{"compound": "m-HfO2", "system": "C–Si complex (CO–SiHf), charge -1, spin 1/2, on the O site with 4 Hf at a mean 2.20 Å, about C1 symmetry, nucleus: Hf with 6 O at 2.05 to 2.30 Å and 1 C at 2.51 Å, 2.51 Å from the atom with the most spin", "method": "PBEsol on HSE06 geometries", "remark": "this charge is never the stable one", "Voronoi spin population of the atom [electrons]": 0.019}